Simulation summary

amorphous InGaZnO_x (In/Ga/Zn molar ratio 1/2/1), Ga atom (bonded to 4 O; 3.48 Å from the defect) at an O vacancy holding one H (charge +1; as H on metal; the missing O was bonded to 1 In and 2 Ga; nearest metals Ga at 1.8 Å, Ga at 2.2 Å, In at 3.3 Å, In at 3.4 Å and Ga at 3.5 Å); r2SCAN (remark: such values missed their lab check; a learned potential made the glass); C_Q (e²qQ/h) of ⁷¹Ga: -13.3 MHz; asymmetry parameter of the nuclear quadrupole interaction: 0.34
InGaZnO4 (amorphous, low density, 5.24 g/cm³), Ga atom (neighbours O at 1.82, 1.90, 1.91 and 2.31 Å; H at 1.64 Å; nearest metal In at 3.02 Å; 1.64 Å from the defect) at an O vacancy holding two H (charge 0; as two H on metals; the missing O was bonded to 1 In, 1 Ga and 1 Zn; nearest metals Ga at 1.7 Å, Zn at 2.0 Å, In at 2.6 Å, Zn at 3.0 Å and In at 3.6 Å); LAK on r²SCAN geometries (remark: such values missed their lab check; a learned potential made the glass; includes a lasting rearrangement of the glass); C_Q (e²qQ/h) of ⁷¹Ga: -12.3 MHz; asymmetry parameter of the nuclear quadrupole interaction: 0.62
non-crystalline In-Ga oxide of metal composition In:Ga = 1:5, Ga atom (bonded to 5 O; 3.84 Å from the defect) at interstitial H (charge -1; as H on metal; nearest metals Ga at 1.5 Å, Ga at 2.3 Å, Ga at 2.9 Å, Ga at 3.3 Å and In at 3.4 Å); HSE06 on r²SCAN geometries (remark: such values missed their lab check; a learned potential made the glass; usually not the lowest form at this charge); C_Q (e²qQ/h) of ⁷¹Ga: 17.6 MHz
amorphous Ga-Zn oxide (Ga:Zn = 1:1), Ga atom (bonded to 4 O; 3.12 Å from the defect) at an O vacancy holding one H (charge +1; as H on metal; the missing O was bonded to 1 Ga and 3 Zn; nearest metals Zn at 2.0 Å, Zn at 2.0 Å, Ga at 2.1 Å, Zn at 2.1 Å and Ga at 3.2 Å); r2SCAN (remark: such values missed their lab check; a learned potential made the glass); C_Q (e²qQ/h) of ⁷¹Ga: 19.0 MHz; asymmetry parameter of the nuclear quadrupole interaction: 0.40
non-crystalline In-Ga oxide of metal composition In:Ga = 1:2, Ga atom (bonded to 4 O at 1.83 to 1.91 Å) (the higher in coupling of 2 such), quenched structure 3, no defects; r²SCAN with semicore states (remark: such values missed their lab check; a learned potential made the glass); C_Q (e²qQ/h) of ⁷¹Ga: 27.0 MHz
amorphous InGaZnO_x (In/Ga/Zn molar ratio 1/4/1), Ga atom (bonded to 5 O; 3.61 Å from the defect) at an O vacancy with one H 2.6 Å away (charge -1; as H on metal; the missing O was bonded to 1 In and 2 Ga; the metals nearest to the vacant site are Ga at 1.4 Å, In at 1.9 Å, Ga at 2.1 Å, Zn at 3.1 Å and Ga at 3.4 Å); HSE06 on r²SCAN geometries (remark: such values missed their lab check; a learned potential made the glass; metals trap two of the electrons, and in HSE06 such forms are almost never as stable as charge +1); C_Q (e²qQ/h) of ⁷¹Ga: 26.1 MHz
amorphous In-Ga-Zn oxide (In:Ga:Zn = 5:1:3), Ga atom (bonded to 5 O; 3.73 Å from the defect) at an O vacancy holding two H (charge +2; as one H on metal and a hydroxyl; the missing O was bonded to 2 In and 2 Zn; nearest metals In at 1.9 Å, Zn at 2.1 Å, Zn at 2.2 Å, In at 2.6 Å and Zn at 3.7 Å); HSE06 on r²SCAN geometries (remark: such values missed their lab check; a learned potential made the glass; the sign means little, as η is near 1); C_Q (e²qQ/h) of ⁷¹Ga: -9.9 MHz
non-crystalline Ga-Zn oxide of metal composition Ga:Zn = 1:5, Ga atom (bonded to 4 O; 3.74 Å from the defect) at an O vacancy with one H 2.4 Å away (charge -1; as H on metal; the missing O was bonded to 4 Zn; the metals nearest to the vacant site are Zn at 1.6 Å, Zn at 1.6 Å, Zn at 1.8 Å, Zn at 2.3 Å and Zn at 3.2 Å); HSE06 on r²SCAN geometries (remark: such values missed their lab check; a learned potential made the glass; the structure isn't a minimum in HSE06; it may ionize in a larger cell; metals trap two of the electrons, and in HSE06 such forms are almost never as stable as charge +1); C_Q (e²qQ/h) of ⁷¹Ga: 22.7 MHz
amorphous InGaZnO_x (In/Ga/Zn molar ratio 1/3/2), Ga atom (neighbours O at 1.80, 1.85, 1.85 and 1.91 Å; nearest metal Zn at 2.85 Å; 2.08 Å from the defect) at an O vacancy (charge +2; the missing O was bonded to 3 Ga and 1 Zn; nearest metals Ga at 2.1 Å, Ga at 2.3 Å, Ga at 2.3 Å, Zn at 2.4 Å and Ga at 3.0 Å); r2SCAN (remark: such values missed their lab check; a learned potential made the glass; the sign means little, as η is near 1); C_Q (e²qQ/h) of ⁷¹Ga: -21.8 MHz; asymmetry parameter of the nuclear quadrupole interaction: 0.96
amorphous InGaZnO_x (In/Ga/Zn molar ratio 1/3/6), Ga atom (bonded to 4 O; 2.70 Å from the defect) at an O vacancy holding one H (charge +1; as H on metal; the missing O was bonded to 1 Ga and 3 Zn; nearest metals Zn at 1.7 Å, Zn at 2.1 Å, Ga at 2.7 Å, Zn at 2.7 Å and Ga at 3.5 Å); LAK on r²SCAN geometries (remark: such values missed their lab check; a learned potential made the glass); C_Q (e²qQ/h) of ⁷¹Ga: 31.1 MHz
amorphous InGaZnO_x (In/Ga/Zn molar ratio 3/1/1), Ga atom (bonded to 4 O; 3.94 Å from the defect) at interstitial H (charge +1; as a hydroxyl; nearest metals In at 2.6 Å, In at 2.6 Å, In at 2.6 Å, Ga at 2.7 Å and In at 2.8 Å); r2SCAN (remark: such values missed their lab check; a learned potential made the glass; includes a lasting rearrangement of the glass); C_Q (e²qQ/h) of ⁷¹Ga: -14.4 MHz; asymmetry parameter of the nuclear quadrupole interaction: 0.80
amorphous InGaZnO_x (In/Ga/Zn molar ratio 3/2/1), Ga atom (bonded to 5 O; 2.69 Å from the defect) at an O vacancy holding one H (charge +1; as H on metal; the missing O was bonded to 2 In, 1 Ga and 1 Zn; nearest metals In at 2.0 Å, In at 2.1 Å, Ga at 2.7 Å, Zn at 2.9 Å and Zn at 3.0 Å); r2SCAN (remark: such values missed their lab check; a learned potential made the glass); C_Q (e²qQ/h) of ⁷¹Ga: -18.4 MHz; asymmetry parameter of the nuclear quadrupole interaction: 0.38